Simulation summary

Mo$_3$Si (Pm$\bar{3}$n, #223), substitutional iron on the molybdenum site / optB86b-vdW on r2SCAN geometries (remark: not checked against measurements) / solution energy (against bulk Fe and bulk Mo): 0.86 eV
NiSi2 (Fm-3m), Li on Si's site / PBEsol on r2SCAN geometries (remark: not checked against measurements; may not be converged with the cell's size) / solution energy (against bulk Li and bulk Si): -0.76 eV
MoN (Pnma, #62), V_Mo–F complex, F at Mo vacancy, 2 Mo and 3 N neighbours, host N displaced off lattice sites, vacancy formation included, F from HF releasing H$_2$, elemental Mo reference / PBEsol on rescaled r2SCAN geometries (remark: not checked against measurements; the defect's cell may have distorted, which slightly raises its energy) / solution energy (without zero-point energy): 3.98 eV / solution energy (with zero-point energy from r2SCAN): 3.94 eV
Ta$_2$AlC (P6$_3$/mmc, #194), substitutional platinum on the tantalum site / PBEsol on r2SCAN geometries (remark: not checked against measurements) / solution energy (against bulk Pt and bulk Ta): 1.99 eV
single interstitial Co atom in a-HfAl$_2$O$_5$, +3 charge state, Fermi level at the middle of the gap, averaged over supercells using the most stable site in each / DD-PBE0 on r2SCAN geometries (remark: not checked against measurements; a learned potential made the glass) / solution energy (against a free Co atom): -2.46 eV
single interstitial Sb atom in a-W$_{39}$Si$_{23}$N$_{38}$, initial guess: largest voids, structure relaxed, mean across sites / RPBE on r2SCAN geometries (remark: not checked against measurements; a learned potential made the glass; the glass settled further at some sites) / solution energy (against bulk Sb): 1.44 eV
TaN (P-6m2), S trapped at a vacancy of N, S next to 6 Ta and 8 N, including the vacancy's formation, S taken from S2 gas, removed N referred to the pure element / PBEsol on rescaled r2SCAN geometries (remark: not checked against measurements) / solution energy (without zero-point energy): 2.01 eV / solution energy (with zero-point energy from r2SCAN): 2.08 eV
MoP (P-6m2), Au on Mo's site / DFT (r2SCAN) (remark: not checked against measurements) / solution energy (against bulk Au and bulk Mo): 3.67 eV
TiSi2 (Cmcm), interstitial I, most stable site, I takes a site of Si and pushes that atom out, I next to 6 Ti and 9 Si, host Si displaced off the lattice sites, I taken from I2 gas / r2SCAN+rVV10 on rescaled r2SCAN geometries (remark: not checked against measurements; the lowest interstitial has a host atom off its site, which may take a high barrier to reach; the small cell strains the interstitial, raising its energy) / solution energy (without zero-point energy): 8.56 eV / solution energy (with zero-point energy from r2SCAN): 8.58 eV
TiB2 (P6/mmm), interstitial Fe / optB86b-vdW on r2SCAN geometries (remark: not checked against measurements; may not be converged with the cell's size) / solution energy (against bulk Fe): 7.39 eV
NbSi2 (P6222), Re on Si's site, rich limits set by the pure elements or spontaneous vacancies, ignoring other compounds / optB86b-vdW on r2SCAN geometries (remark: not checked against measurements) / solution energy (Nb-rich, Re from bulk Re): 1.67 eV / solution energy (Si-rich, Re from bulk Re): 2.47 eV
W$_2$N (I4$_1$/amd, #141), iron interstitial / DFT (r2SCAN) (remark: not checked against measurements; the host's order may not be its lowest; the ideal crystal is unstable in this method; a lower, disordered structure isn't counted) / solution energy (against bulk Fe): 4.64 eV
NbN (P$\bar{6}$m2, #187), substitutional osmium on the niobium site, chemical potentials bounded by the elemental phases or spontaneous vacancy formation, competing compounds not considered / optB86b-vdW on r2SCAN geometries (remark: not checked against measurements) / solution energy (Nb-rich, Os from bulk Os): 4.52 eV / solution energy (N-rich, Os from bulk Os): 1.85 eV
single interstitial Ir atom in a-SrTiO$_3$, +2 charge state, Fermi level at the middle of the gap, averaged over supercells using the most stable site in each / DD-PBE0 on r2SCAN geometries (remark: not checked against measurements; a learned potential made the glass) / solution energy (against a free Ir atom): -4.46 eV
Ti5Si3 (P63/mcm), interstitial Br, most stable site, Br next to 6 Ti, Br taken from HBr with release of H2 / RPBE on rescaled r2SCAN geometries (remark: not checked against measurements) / solution energy (without zero-point energy): 0.80 eV / solution energy (with zero-point energy from r2SCAN): 0.82 eV
single interstitial Zn atom in a-Ta$_4$N, initial guess: largest voids, structure relaxed, mean across sites / RPBE on r2SCAN geometries (remark: not checked against measurements; a learned potential made the glass) / solution energy (against bulk Zn): -0.02 eV
AuAl$_2$ (Fm$\bar{3}$m, #225), substitutional silicon on the aluminum site / PBEsol on r2SCAN geometries (remark: not checked against measurements) / solution energy (against bulk Si and bulk Al): 0.75 eV
TiC (Fm$\bar{3}$m, #225), substitutional yttrium on the titanium site / DFT (r2SCAN) (remark: not checked against measurements) / solution energy (against bulk Y and bulk Ti): 3.46 eV
Mo2C (Pbcn), Be on Mo's site / DFT (r2SCAN) (remark: not checked against measurements) / solution energy (against bulk Be and bulk Mo): 1.26 eV
RhAl (Pm-3m), Co on Al's site, rich limits set by the pure elements or spontaneous vacancies, ignoring other compounds / PBEsol on r2SCAN geometries (remark: not checked against measurements) / solution energy (Rh-rich, Co from bulk Co): 0.18 eV / solution energy (Al-rich, Co from bulk Co): 2.11 eV
borosilicate glass with four B for every 15 Si, containing one interstitial Ni atom, -1 charge state, Fermi level at the middle of the gap, averaged over supercells using the most stable site in each / HSE06 on r2SCAN geometries (remark: not checked against measurements; the glass is a bond-switching model) / solution energy (against a free Ni atom): 0.81 eV
VSi2 (P6222), S trapped at a vacancy of Si, S next to 5 V and 7 Si, including the vacancy's formation, S taken from S2 gas, removed Si referred to the pure element / DFT (r2SCAN) (remark: not checked against measurements) / solution energy (without zero-point energy): 0.20 eV / solution energy (with zero-point energy): 0.23 eV
an extra Al atom in amorphous Ta2N, relaxed from the largest voids, mean over sites / PBEsol on r2SCAN geometries (remark: not checked against measurements; a learned potential made the glass; the glass settled further at some sites; an estimate, as the glass settled further at some sites) / solution energy (against bulk Al): 0.08 eV
ZrSi$_2$ (Cmcm, #63), V_Si–O complex, lowest in energy of the symmetry-distinct Si sites, O coordination: 1 Si + 2 Zr, incl. vacancy formation, reference states: gaseous O$_2$ for O, pure element for the removed Si / RPBE on rescaled r2SCAN geometries (remark: not checked against measurements) / solution energy (without zero-point energy): -1.11 eV / solution energy (with zero-point energy from r2SCAN): -1.08 eV